Computed values

According to r2SCAN, NaNi2Bi2 [P-3m1] (no spin) has a crystal density of 8.95 g/cm^3, a cohesive energy of the solid of 2.86 eV per atom and a DOS at EF of 0.572 per eV per atom.
According to r2SCAN, NiAs-type MgTe [P63/mmc] (no spin) has a crystal density of 4.79 g/cm^3 and a cohesive energy of the solid of 2.99 eV per atom. Experiment gives MgTe (phase not stated) a cohesive energy of 2.86 eV per atom (four-coordinate structure). Experiment gives MgTe (wurtzite, P63mc) a density of 3.85 g/cm³.
At the r2SCAN level, LuPt2In [Fm-3m] shows a crystal density of 15.18 g/cm^3, a formation energy with respect to competing phases of 40 meV atom⁻¹, a cohesive energy of the solid of 5.54 eV per atom and a DOS at EF of 0.40 per eV per atom.
According to r2SCAN, In2SeS [P4/mmm] has a crystal density of 5.94 g/cm^3, a formation energy with respect to competing phases of 161 meV atom⁻¹, a cohesive energy of the solid of 3.10 eV per atom and a DOS at EF of 0.44 per eV per atom.
According to r2SCAN, Cu15Si4-type Li15Ge4 has a crystal density of 2.16 g/cm^3, a formation energy with respect to competing phases of -11 meV atom⁻¹, a cohesive energy of the solid of 2.42 eV per atom and a DOS at EF of 0.33 per eV per atom.
According to optB86b-vdW, Cu3Li2H [#164] has a crystal density of 5.45 g/cm^3, a formation energy with respect to competing phases of 55 meV atom⁻¹ and a DOS at EF of 0.20 per eV per atom.
According to PBE, InYbLi2 [#225] has a crystal density of 5.83 g/cm^3, a formation energy with respect to competing phases of 22 meV atom⁻¹, a cohesive energy of the solid of 2.06 eV per atom and a DOS at EF of 1.25 per eV per atom.
According to PBEsol, brannerite-type V2ZnO6 [#12] has a crystal density of 4.45 g/cm^3. Measurements on V2ZnO6 (C2) find a density of 4350 kg/m³.